Computed values

r2SCAN on r2SCAN+rVV10 geometries run on bare, unpassivated (110) RuAl, C atom (in CH3In; bonded to 3 H and In) of reacted InMe3 (split into CH3In (on Al and Ru) and 2 × CH3 (on Al and Ru)), surface concentration Γ = 1.00 nm⁻² (remark: other products may be lower; a charge-transfer final state, so the main line may lie higher) finished: C Bader charge (core-hole state, incl. hole charge) = -1.18 e, adsorbate Bader electron gain in the core-hole state (overstates charge transfer) = 0.87
r2SCAN on r2SCAN+rVV10 geometries run on amorphous Al2O3 surface at a coverage of 7.2 OH per nm², C atom (in a molecule with no bond to the surface; bonded to H, C and S; one of 2 alike) of intact adsorbed thiophene, surface concentration Γ = 0.90 nm⁻² (remark: one small patch, and a learned potential made the glass; the surface is metastable, as it has a lower form; a bond of the surface opens) finished: ground-state partial charge on C from Bader analysis = -0.37 e, C Bader charge (core-hole state, incl. hole charge) = -1.29 e, adsorbate Bader electron gain in the core-hole state (overstates charge transfer) = 0.09, spread of the C 1s initial-state shifts across like atoms (highest minus lowest) = 0.22 eV
r2SCAN on r2SCAN+rVV10 geometries run on (101)-oriented α-cristobalite SiO2 with 4.9 × 10¹⁴ surface Si-CH3 groups/cm², C atom (in CO; bonded to O, and to C and Si of the surface) of reacted CO (turned into C2H3O (with CH3 from the slab, on Si)), surface concentration Γ = 0.61 nm⁻² (remark: other products may be lower) finished: ground-state partial charge on C from Bader analysis = 0.35 e
r2SCAN on r2SCAN+rVV10 geometries run on hydroxylated monoclinic HfO2(-111), with 2.3 terminal OH and 2.3 bridging OH per nm², C atom (bonded to O and Co, and to O of the surface) of intact adsorbed CoCp(CO)2, coverage 0.76 per nm² (remark: a bond of the surface opens; less sure, as electrons probably drifted into a level that the hole pulls down) finished: C Bader charge (core-hole state, incl. hole charge) = 0.38 e, adsorbate Bader electron gain in the core-hole state (overstates charge transfer) = 0.73
DFT-r2SCAN run on PtAl2 [Fm-3m], C migration by the interstitial mechanism, at the highest saddle for diffusion in three dimensions, C next to 2 Al and 2 Pt finished: QTAIM atomic charge q(C) = -1.70 e, C Bader volume = 15.0 Å3
r2SCAN on r2SCAN+rVV10 geometries run on pristine Si0.5Ge0.5(100) with buckled dimers in a p(2×2) arrangement, C atom (bonded to H and 2 C) of intact adsorbed hexafluoroacetylacetone (enol), surface concentration Γ = 0.82 nm⁻² (remark: one random arrangement of the alloy) finished: ground-state partial charge on C from Bader analysis = -0.06 e
DFT-r2SCAN run on monoclinic ZrO2 [#14], C_O–Ge_Zr complex, charge +2, on the O site with 3 Zr at 2.05 to 2.16 Å, atom: C with 2 O at 1.28 to 1.29 Å and 1 Ge at 1.94 Å, part of the defect finished: ground-state q_Bader(C) = 1.31 e
r2SCAN on r2SCAN+rVV10 geometries run on clean W(110) surface, C atom (in C2H5; bonded to 3 H and C, and to W of the surface) of reacted GaEt3 (split into C4H10Ga (on W) and C2H5 (on W)), surface concentration Γ = 0.88 nm⁻² (remark: other products may be lower) finished: ground-state partial charge on C from Bader analysis = -0.05 e, C Bader charge (core-hole state, incl. hole charge) = -1.10 e, adsorbate Bader electron gain in the core-hole state (overstates charge transfer) = 0.62
r2SCAN on r2SCAN+rVV10 geometries run on Ru(0001), with a quarter layer of O in hcp hollows (2×2), C atom (in C14H17Ru; bonded to 2 H and 2 C; one of 2 alike) of the adsorbed product of the step Ru(EtCp)2 → C14H17Ru* + H* (Ru(EtCp)2 dissociates at a C-H bond of an ethyl's CH3), coverage 0.99 per nm² (remark: the product may have lower forms) finished: ground-state partial charge on C from Bader analysis = 0.02 e, C Bader charge (core-hole state, incl. hole charge) = -1.08 e, adsorbate Bader electron gain in the core-hole state (overstates charge transfer) = 0.41, spread of the C 1s initial-state shifts across like atoms (highest minus lowest) = 0.24 eV
r2SCAN (VASP) run on InSb [F-43m], C on Sb's site at the intrinsic stacking fault on (111), charge -1 finished: Bader charge of C at the site nearest the fault plane = -1.1 e, minimum C–In separation for the site nearest the fault plane = 2.281 Å, off-center displacement of C at the site closest to the fault plane = 0.02 Å, Bader charge of C far from the fault = -1.1 e, shortest C–In bond length far from the fault = 2.282 Å, C off-site displacement (far from the fault plane) = 0.00 Å
r2SCAN on r2SCAN+rVV10 geometries run on bare Al(111), C atom (in C3H9Si; bonded to 3 H and Si; one of 3 alike) of the adsorbed product of the step SiMe3(NMe2) → SiMe3* + NMe2*, coverage 0.91 per nm² (remark: the product may have lower forms) finished: ground-state partial charge on C from Bader analysis = -0.72 e, C Bader charge (core-hole state, incl. hole charge) = -1.40 e, adsorbate Bader electron gain in the core-hole state (overstates charge transfer) = 0.54, spread of the C 1s initial-state shifts across like atoms (highest minus lowest) = 0.12 eV
r2SCAN on r2SCAN+rVV10 geometries run on hydroxylated (001) surface of anatase TiO2 with 4.7 terminal OH groups per nm², C atom (in C2F3O2; bonded to 3 F and C) of the adsorbed product of the step OH* + CF3COOH → O2CCF3* + H2O, surface concentration Γ = 0.78 nm⁻² (remark: the real surface's full reconstruction is left out; the product may have lower forms) finished: ground-state partial charge on C from Bader analysis = 1.90 e, C Bader charge (core-hole state, incl. hole charge) = 0.93 e, adsorbate Bader electron gain in the core-hole state (overstates charge transfer) = 0.16
r2SCAN on r2SCAN+rVV10 geometries run on bare Rh(111), C atom (in CH; bonded to H, and to 3 Rh of the surface) of reacted CH2 (split into CH (on Rh) and H (on Rh)), coverage 1.01 per nm² (remark: other products may be lower) finished: ground-state partial charge on C from Bader analysis = -0.38 e, C Bader charge (core-hole state, incl. hole charge) = -0.94 e, adsorbate Bader electron gain in the core-hole state (overstates charge transfer) = 1.24
r2SCAN on r2SCAN+rVV10 geometries run on β-Si3N4(0001) with 6.0 NH2 and 6.0 NH per nm², C atom (in C10H24N3W; bonded to 3 H and C; one of 6 alike) of the adsorbed product of the step N-H* + W(NtBu)2(NMe2)2 → N-W(NtBu)2(NMe2)* + HNMe2, coverage 0.67 per nm² (remark: the product may have lower forms) finished: ground-state partial charge on C from Bader analysis = 0.00 e, C Bader charge (core-hole state, incl. hole charge) = -1.09 e, adsorbate Bader electron gain in the core-hole state (overstates charge transfer) = 0.13, spread of the C 1s initial-state shifts across like atoms (highest minus lowest) = 0.24 eV
r2SCAN on r2SCAN+rVV10 geometries run on pristine C54 TiSi2(001), C atom (in C2H6Ga; bonded to 3 H and Ga, and to Ti of the surface; one of 2 alike) of reacted GaMe3 (split into C2H6Ga (on Si and Ti) and CH3 (on Si and Ti)), surface concentration Γ = 0.64 nm⁻² (remark: the thin slab distorts; the surface is metastable, as it has a lower form; other products may be lower) finished: ground-state partial charge on C from Bader analysis = -0.41 e, C Bader charge (core-hole state, incl. hole charge) = -1.22 e, adsorbate Bader electron gain in the core-hole state (overstates charge transfer) = 0.61
r2SCAN on r2SCAN+rVV10 geometries run on Mo(110)-(2×1) with 0.5 ML of O in threefold hollow sites, C atom (bonded to 2 H, C and Ga; one of 3 alike) of intact adsorbed GaEt3, surface concentration Γ = 0.89 nm⁻² (remark: at best metastable, as a reacted form is lower) finished: ground-state partial charge on C from Bader analysis = -0.33 e, C Bader charge (core-hole state, incl. hole charge) = -1.16 e, adsorbate Bader electron gain in the core-hole state (overstates charge transfer) = 0.31, spread of the C 1s initial-state shifts across like atoms (highest minus lowest) = 0.32 eV